{"formula": "orthorhombic HgCdOSe", "sg": "Pca2₁, #29", "case": "(100) facet, 13.4 Å thin film", "xc": "MACE-MPA-0 (machine-learned potential)", "specific surface energy [J/m^2]": 0.30}
{"formula": "tetragonal AlInCu₂Pt₂Ti₂", "sg": "P4̄m2, #115", "case": "W atom occupying a Ti lattice site (14-fold site), 1 in every 8 substituted", "xc": "DFT-r2SCAN", "cell parameter a [Å]": 4.332, "unit-cell edge length c [Å]": 6.411, "avg. dopant–NN distance (14 neighbors) [Å]": 2.914, "relative change in mean atomic volume [%]": -0.035}
{"formula": "tetragonal AgMg₃Sr₄", "sg": "P4/mmm, #123", "case": "(110) facet, 14.3 Å thin film", "xc": "DFT-r2SCAN", "specific surface energy [J/m^2]": 0.53}
{"formula": "GeGaF5", "sg": "C2/c", "xc": "AM05", "remark": "doubtful", "harmonic mean of the directional hole effective masses [m0]": 8.359}